Calculated properties

Task: estimate the BLYP result for CdSc2CSn [No. 123].
Answer: DOS within ~0.2 eV of E_F 0.301 states/eV per atom, G_H 51.08 GPa, polycrystalline Young's modulus (Hill) 127.0 GPa, C11 169.6 GPa, C12 42.35 GPa and C13 47.02 GPa

Q: What does OFR2 give for Ag4Cu5 [No. 139]?
A: The DOS within ~0.2 eV of E_F is 0.318 states/eV per atom.

Q: What does r2SCAN meta-GGA give for MnFe3Ge4 [R3] (on the lattice of MnFe3Si4)?
A: The DOS within ~0.2 eV of E_F is 0.555 states/eV per atom, the spin polarization near E_F is -77.17 % and the maximum spin magnetic moment on a single atom is 2.088 μ_B.

Q: What does r2SCAN meta-GGA give for Mn2Co3NiAu2N [No. 42] (-0.75% (001) biaxial strain)?
A: The DOS within ~0.2 eV of E_F is 0.575 states/eV per atom, the spin polarization near E_F is -27.29 %, the maximum spin magnetic moment on a single atom is 3.353 μ_B, the strain energy is 0.957 meV/atom and the mean biaxial stress (tension positive) is -1.816 GPa.